Computed values

Within PBEsol on HSE06 geometries, fluorine on the carbon site complexed with a silicon-site vacancy in 4H-silicon carbide (4H polytype, charge -2, spin 1/2, on the hexagonal site of Si and the quasi-cubic site of C, about C1 symmetry) is found to have a net spin on all the C atoms of 0.90 electrons, a net spin on all the F atoms of 0.01 electrons and a net spin on all the Si atoms of 0.08 electrons.
Within r²SCAN, arsenic on the silicon site in beta-silicon nitride (P63/m, No. 176) (charge -3, atom: As with 2 N at 1.94 to 1.95 Å and 1 Si at 2.39 Å, part of the defect) is found to have a Bader charge of As (ground state) of 0.36 e.
Within PBE0-D3(BJ), gaseous AlH2Me is found to have a Al-H distance (centre to ligand) of 1.589 Å, a Al-C distance (centre to ligand) of 1.949 Å, an intrinsic atomic orbital charge on the central Al of 0.86 e and a Bader charge on the central Al of 2.25 e.
diamond-structure Si (Fd-3m) in which Ge replaces 0.463% of the atoms (N_Ge = 2.3×10²⁰ cm⁻³) (periodic array of neutral dopants, at the undoped r2SCAN lattice, site symmetry -43m) was studied in r²SCAN (remark: not checked against measurements; the relaxation didn't fully converge), where its mean nearest-neighbor distance of Ge equals 2.393 Å, its displacement of Ge from the lattice site equals 0.00 Å and its mean nearest-neighbor distance of the replaced atom in the undoped host equals 2.357 Å.
Within B3LYP-D4/C-PCM with 12 explicit outer waters, the [Cr(NO3)(H2O)5]2+ cation in aqueous media (octahedral, quartet, ligand bound by 1 O; ligand, in any protonation state: nitrate) is found to have a mean bond length from Cr to the ligand's O of 1.997 Å, a mean bond length from Cr to water of 2.002 Å, a number of hydrogen bonds donated to the outer waters of 9 and a number of hydrogen bonds accepted from the outer waters of 3.
Within ωB97X-D3(BJ), gaseous Mo(CO)3⁻ (doublet, anion of: tricarbonylmolybdenum) is found to have a Hirshfeld charge on the Mo atom of -0.11 e, a Hirshfeld charge on each carbonyl ligand of -0.30 e, a Hirshfeld spin population on the Mo atom of 0.94 and a Hirshfeld spin population on each carbonyl ligand of 0.02.
Within HSE06, an O vacancy near the interface of SiO2 on the polar faces of 4H-SiC (5.3 Å into the amorphous SiO2 from interface 2, the C face, (000-1), of 4H-SiC against SiO2, at a site bonded to 2 Si) (remark: one site in one model) is found to have a net spin moment (charge state 0) of 0.00 μB and a shortest distance across the vacancy, Si-Si (charge state 0) of 2.42 Å.
Within r2SCAN+rVV10//rev-vdW-DF2, dissociation of adsorbed AlH2 into AlH* and H* on Al-terminated Al3Ta(110) (remark: the same calculation in rev-vdW-DF2 missed its lab check; the saddle has no imaginary mode on a rigid slab; the top lies below the separated reactants or products) is found to have an activation barrier from the adsorbed reactant of 0.48 eV.
Within r²SCAN, an O vacancy with added 2 F near the interface of amorphous Al2O3 on bixbyite In2O3(001) (5.2 Å into the amorphous Al2O3 from interface 1) (remark: one site in one model; not checked against measurements) is found to have a binding energy (positive if bound) relative to 2 free F atoms (charge 0 before and after) of 12.41 eV.
Within r2SCAN ΔSCF on r2SCAN+rVV10 geometries, an N atom (bonded to 2 C and Nb; N-C 1.45 Å, N-Nb 1.99 Å) of gaseous pentakis(dimethylamido)niobium (Nb(NMe2)5) (isolated molecule) (remark: its lab check passed, but lacked some of these elements) is found to have a core-level N 1s binding energy (from the vacuum level, calibrated to one measured line) of 403.12 eV, a core-level N 1s binding-energy shift (relative to N bonded to 3 H in gaseous NH3) of -2.40 eV, an initial-state part of the N 1s shift (relative to N bonded to 3 H in gaseous NH3) of 0.17 eV and a final-state (screening) part of the N 1s shift (relative to N bonded to 3 H in gaseous NH3) of -2.57 eV.
a free pair of neutral arsenic and palladium atoms (lowest electronic state found, head-on collision, by centre-of-mass energy) was studied in scalar-relativistic Hartree-Fock (remark: not checked against measurements), where its distance of closest approach (at 1 eV) equals 1.969 Å, its distance of closest approach (at 3 eV) equals 1.812 Å, its distance of closest approach (at 10 eV) equals 1.591 Å, its distance of closest approach (at 30 eV) equals 1.365 Å, its distance of closest approach (at 100 eV) equals 1.114 Å and its distance of closest approach (at 300 eV) equals 0.882 Å.
Within HSE06 on r2SCAN geometries, an O atom (bonded to 1 Ga and 2 Zn; 2.93 Å from the defect) at an O vacancy holding one H (charge +1; as H on metal; the missing O was bonded to 1 Ga and 2 Zn; nearest metals Ga at 1.9 Å, Zn at 2.0 Å, Zn at 2.6 Å, Zn at 2.8 Å and Zn at 2.9 Å) in amorphous Ga-Zn oxide (Ga:Zn = 1:5) (remark: such values missed their lab check; a learned potential made the glass; includes a lasting rearrangement of the glass) is found to have a quadrupole coupling C_Q of ¹⁷O of 4.55 MHz.